Computed values

| Compound | System | Method | Remark | net atomic charge on He (Bader) [e] | Maximum displacement d_max of any glass atom [Å] | E_strain (glass) [eV] |
|---|---|---|---|---|---|---|
| hydrogenated amorphous silicon carbonitride (a-SiCN:H, 21 at.% H, Si₄₆N₃₂C₂₆H₂₈ cell) | one He atom, energetically preferred site in one glass model, centered 2.52 Å from the nearest atom of the unperturbed network, closest approach He–H at 2.52 Å, guest at rest | r2SCAN+rVV10 | the glass is a bond-switching model | -0.01 | 0.02 | 0.00 |
| PSG with a cation fraction P/(P + Si) of 1/9 (model Si₃₂P₄O₇₄) | one He atom, saddle point at the diffusion bottleneck in one simulation cell, ring of 9 Si + 1 P + 10 O, center 2.21 Å from the nearest unperturbed host atom, closest contact d(He–O) = 2.41 Å | r2SCAN+rVV10 | the glass is a bond-switching model | -0.02 | 0.20 | 0.03 |
| a-GeS₂ | one He atom, energetically preferred site in one glass model, centered 3.11 Å from the nearest atom of the unperturbed network, closest approach He–S at 3.15 Å, guest at rest | r2SCAN+rVV10 | a learned potential made the glass | -0.02 | 0.04 | 0.00 |
| a-SiO₂ (normal density, bond-switching model) | one He atom, energetically preferred site in one glass model, centered 2.93 Å from the nearest atom of the unperturbed network, closest approach He–O at 2.94 Å, guest at rest | r2SCAN+rVV10 | the glass is a bond-switching model | -0.01 | 0.01 | 0.00 |